DFT results

crystal, symmetry, system, theory, surface energy γ [J/m2]
Pb3Se2Te, Immm, "(001) surface, 6.6 Å film", PET-OMat-S (machine-learned potential), 0.5
CoNi2Si6(11-20) surface, P-3m1, 7.6 Å thick film, SevenNet-l3i5 (machine-learned potential), 1.3